According to RPBE, B migration along a Σ3 [1-10](111) symmetric tilt boundary of bcc-Mo (remark: the same calculation in r2SCAN missed its lab check) has a segregation energy from its most stable site in bulk Mo (negative if bound) of -2.52 eV.